DFT results

- V$_{2}$Hf$_{3}$Se$_{8}$Te$_{2}$ (No. 156), uniaxial strain ε = -0.75% along [1$\bar{1}$00]: PBE+D3(BJ) net moment 0.15 μB/atom